Calculated properties

MACE-MPA-0 (machine-learned potential) run on orthorhombic PtSi (space group Pnma), +2% uniaxial strain along [001] finished: lowest optical phonon at the zone centre (negative if imaginary) = 23.94 cm⁻¹
r2SCAN+rVV10 run on AgCu2Al (space group I4/mmm) finished: formation energy = -0.07 eV per atom
r2SCAN meta-GGA run on CaO (space group P6_3/mmc, no. 194) finished: bulk modulus = 94 GPa; vs lab value: CaO (rock salt, Fm-3m): bulk modulus 112.5 GPa (298 K, adiabatic, from single-crystal elastic constants, ultrasonic pulse)
r2SCAN+D3(BJ) run on In2Sb2TeS3Se2 (space group Pm, no. 6) finished: calculated band gap = 1.08 eV
PET-MAD-S 1.6 (machine-learned potential) run on Cs3RhF6 (space group R-3, no. 148) finished: elastic constant C44 = 15.62 GPa, Poisson's ratio (Hill average) = 0.380, longitudinal speed of sound in a polycrystal = 3.132 km/s, transverse speed of sound in a polycrystal = 1.376 km/s, elastic Debye temperature = 167.0 K
r2SCAN meta-GGA run on YIn2Ga2N5 (space group Imm2, no. 44) finished: formation energy = -0.53 eV per atom
PET-OMat-S (machine-learned potential) run on Sr2Zn3 (space group P-3m1, no. 164) finished: volume = 30.3 Å³ per atom
HSE06 hybrid DFT run on CuAgHgSnS4 (space group I-4, no. 82) finished: volume = 23.2 Å³ per atom
DD-r2SCANH run on InGa4P2As3 (space group R3m, no. 160), P = 4 GPa finished: calculated smallest direct gap = 1.784 eV
vdW-DF-cx run on NaNbS3 (space group R-3, no. 148) finished: lowest optical phonon at the zone centre (negative if imaginary) = 63.12 cm⁻¹
r2SCAN meta-GGA run on Sr2OTe (space group P4/nmm, no. 129) (remark: without LO-TO splitting) finished: highest zone-center phonon = 395 cm⁻¹
PET-OMat-S (machine-learned potential) run on InGaSc4N6 (space group Cm, no. 8) finished: shear modulus (Hill average) = 58.47 GPa, Young's modulus (Hill average) = 153.6 GPa, Poisson's ratio (Hill average) = 0.314, longitudinal speed of sound in a polycrystal = 6.870 km/s, transverse speed of sound in a polycrystal = 3.581 km/s, elastic Debye temperature = 499.6 K